| crystal | case | theory | remark | thermochemical threshold at 0 K [eV] |
|---|---|---|---|---|
| gas-phase dissociative ionization e⁻ + HfF4(thf) → HfF3(thf) + F⁺ + 2 e⁻ | thf: tetrahydrofuran | PBE0-D3(BJ)//ωB97X-D3(BJ) | not checked against measurements | 24.27 |
| gas-phase dissociative ionization e⁻ + Ru(CO)3(NCMe) → Ru(CO)3 + MeCN⁺ + 2 e⁻ | NCMe: acetonitrile | ωB97M-V//ωB97X-D3(BJ) | not checked against measurements | 13.21 |
| SH⁻ formation from LaCl2(SH) by gas-phase DEA with loss of neutral LaCl2 | - | PBE0-D3(BJ)//ωB97X-D3(BJ) | not checked against measurements | 1.74 |
| gas-phase dissociative electron attachment e⁻ + ScCl3(NCMe) → ScCl3⁻ + MeCN | NCMe: acetonitrile | PBE0-D3(BJ)//ωB97X-D3(BJ) | not checked against measurements | -0.48 |
| gas-phase electron-impact dissociative ionization CHClI2 + e⁻ → Cl⁺ + CHI2 + 2e⁻ | - | r²SCAN-D4//ωB97X-D3(BJ) | - | 15.97 |
| gas-phase dissociative ionization e⁻ + GaMe2(NH2) → GaMe(NH2)⁺ + CH3 + 2 e⁻ | - | CCSD(T)//ωB97X-D3(BJ) | not checked against measurements | 9.62 |
| gas-phase dissociative electron attachment e⁻ + Ti(NMe2)(OH) → Ti(NMe2) + OH⁻ | - | CCSD(T)//ωB97X-D3(BJ) | not checked against measurements; a ground state's spin is unsure | 3.67 |
| gas-phase dissociative ionization e⁻ + BMe2 → BMe + CH3⁺ + 2 e⁻ | - | r²SCAN-D4//ωB97X-D3(BJ) | not checked against measurements | 13.58 |
| the gas-phase dissociative electron attachment e⁻ + nPrCOOH → nPr + HOCO⁻ | parent molecule: butyric acid | r²SCAN-D4//ωB97X-D3(BJ) | not checked against measurements | 2.43 |
| gas-phase ion-pair formation e⁻ + TeCl(SMe) → Te(SMe)⁺ + Cl⁻ + e⁻ | - | r²SCAN-D4//ωB97X-D3(BJ) | not checked against measurements; a ground state's spin is unsure | 7.15 |
| the gas-phase dissociative ionization e⁻ + MoCp2(NH2)2 → MoCp2(NH2) + NH2⁺ + 2 e⁻ | - | PBE0-D3(BJ)//ωB97X-D3(BJ) | not checked against measurements | 13.08 |
| dissociative electron ionisation of an isolated Ru(C2H4)(CO)4 molecule into Ru(CO)4⁺, neutral C2H4 and 2 outgoing electrons | - | PBE0-D3(BJ)//ωB97X-D3(BJ) | not checked against measurements | 8.71 |
| the gas-phase ion-pair formation e⁻ + FeS → Fe⁺ + S⁻ + e⁻ | - | B2GP-PLYP-D3(BJ)//ωB97X-D3(BJ) | not checked against measurements; a ground state's spin is unsure | 8.64 |
| dissociative electron attachment to gas-phase Sn(O2CH)2 yielding rearranged Sn(O2CH)⁻ and O2CH | - | B2GP-PLYP-D3(BJ)//ωB97X-D3(BJ) | not checked against measurements | 3.46 |
| the gas-phase dissociative electron attachment e⁻ + Re(NH2) → Re + NH2⁻ | - | CCSD(T)//ωB97X-D3(BJ) | not checked against measurements | 1.77 |
| gas-phase dissociative electron attachment e⁻ + GeCl2(OiPr) → GeCl(OiPr)⁻ + Cl | - | ωB97M-V//ωB97X-D3(BJ) | not checked against measurements | 1.01 |
| dissociative electron attachment to gas-phase PtBr(CO)2 yielding Pt(CO)2⁻ + Br | - | B2GP-PLYP-D3(BJ)//ωB97X-D3(BJ) | not checked against measurements | 0.63 |
| gas-phase dissociative electron attachment e⁻ + NiCp → Ni⁻ + Cp | - | r²SCAN-D4//ωB97X-D3(BJ) | not checked against measurements | 1.78 |
| gas-phase electron-impact dissociative ionization SiClBrI + e⁻ → Cl⁺ + SiBrI + 2e⁻ | - | r²SCAN-D4//ωB97X-D3(BJ) | not checked against measurements | 16.20 |
| gas-phase electron-impact dissociative ionization Mn(CO)3 + e⁻ → CO⁺ + Mn(CO)2 + 2e⁻ | - | ωB97M-V//ωB97X-D3(BJ) | not checked against measurements | 15.11 |
| gas-phase dissociative electron attachment e⁻ + BMe3(OH2) → BMe2(OH2)⁻ (as loosely held pieces) + CH3 | - | CCSD(T)//ωB97X-D3(BJ) | not checked against measurements | 3.73 |
| dissociative electron ionisation of an isolated AlCl(OH)2 molecule into AlCl(OH)⁺, neutral OH and 2 outgoing electrons | - | r²SCAN-D4//ωB97X-D3(BJ) | not checked against measurements | 12.96 |
| gas-phase ion-pair formation e⁻ + BMe(OMe)2 → BMe(OMe)⁺ + OCH3⁻ + e⁻ | - | r²SCAN-D4//ωB97X-D3(BJ) | not checked against measurements | 9.86 |
| gas-phase dissociative ionization e⁻ + AsMe → As + CH3⁺ + 2 e⁻ | - | ωB97M-V//ωB97X-D3(BJ) | not checked against measurements | 12.14 |